Calculated properties

Task: estimate the PW91 result for a 2D sheet of HfPtS4 (remark: doubtful: it includes the strain energy of another functional's geometry).
Answer: formation enthalpy -0.98 eV atom⁻¹

Q: What does AM05 give for Li2TaNbO6 (R-3, no. 148) (remark: doubtful: it includes the strain energy of another functional's geometry)?
A: The formation enthalpy is -2.65 eV atom⁻¹.

Q: What does optB88-vdW give for a 2D sheet of GeIn2Te4 (R-3m, no. 166) (1 monolayer) (remark: doubtful: it includes the strain energy of another functional's geometry)?
A: The formation enthalpy is -0.16 eV atom⁻¹.

Q: What does r2SCAN+rVV10 give for Bi4S3Se3 (Pm, no. 6) (remark: doubtful: it includes the strain energy of another functional's geometry)?
A: The formation enthalpy is -0.45 eV atom⁻¹.